| formula | system | theory | Bader charge of the reacting Pt atom at the transition state [e] | Bader charge of the reacting C atom at the transition state [e] | Bader charge of the reacting H atom at the transition state [e] |
|---|---|---|---|---|---|
| bare Pt(111) surface | reaction Ru(acac)3 → C15H20O6Ru* + H* (by C-H scission; Ru(acac)3 = tris(acetylacetonato)ruthenium), 1.67 nm² cell | r²SCAN+rVV10 | 0.01 | -0.11 | 0.11 |